Computed values

compound; symmetry; theory; result
Zr3Co8Ir; R3m; DFT (r2SCAN); "mean Bader charge (Zr) 1.53 e; mean Bader charge (Co) -0.42 e; mean Bader charge (Ir) -1.18 e"
C₂₀H₂₂CdN₈O₆; P-1; r2SCAN+rVV10; "mean Bader charge (Cd) 1.39 e; mean Bader charge (C) 0.45 e; mean Bader charge (O) -0.76 e; mean Bader charge (N) -0.95 e; mean Bader charge (H) 0.08 e"
BaAu₃Si; R3m; DFT (r2SCAN); "mean Bader charge (Ba) 1.40 e; mean Bader charge (Au) -0.78 e; mean Bader charge (Si) 0.95 e"
TaCoRuIn; F-43m; DFT (r2SCAN); "mean Bader charge (Ta) 1.18 e; mean Bader charge (Co) -0.33 e; mean Bader charge (Ru) -1.17 e; mean Bader charge (In) 0.32 e"
C6H6CrN4S2; P212121; r2SCAN+rVV10; "mean Bader charge (Cr) 1.55 e; mean Bader charge (C) 0.52 e; mean Bader charge (N) -1.43 e; mean Bader charge (H) 0.12 e; mean Bader charge (S) 0.19 e"
Ca2Cu7Zn3; P2/m; DFT (r2SCAN); "mean Bader charge (Ca) 1.38 e; mean Bader charge (Cu) -0.35 e; mean Bader charge (Zn) -0.11 e"
CeNiP2; I-4m2; DFT (r2SCAN); "mean Bader charge (Ce) 1.59 e; mean Bader charge (Ni) -0.12 e; mean Bader charge (P) -0.73 e"
YAg₃Sc₂Se₆; C2/m; DFT (r2SCAN); "mean Bader charge (Ag) 0.45 e; mean Bader charge (Y) 1.96 e; mean Bader charge (Sc) 1.81 e; mean Bader charge (Se) -1.16 e"
Rb4Zn7As7; Cmcm; r2SCAN+rVV10; "mean Bader charge (Rb) 0.76 e; mean Bader charge (Zn) 0.52 e; mean Bader charge (As) -0.95 e"
Hf₃Mn₂Si₄; C2/m; DFT (r2SCAN); "mean Bader charge (Hf) 1.52 e; mean Bader charge (Mn) -0.03 e; mean Bader charge (Si) -1.12 e"
LaCuSn; P6₃/mmc; DFT (r2SCAN); "mean Bader charge (La) 1.53 e; mean Bader charge (Cu) -0.48 e; mean Bader charge (Sn) -1.05 e"
Tl4Ca3Cl10; I4/mmm; r2SCAN+rVV10; "mean Bader charge (Tl) 0.80 e; mean Bader charge (Ca) 1.57 e; mean Bader charge (Cl) -0.79 e"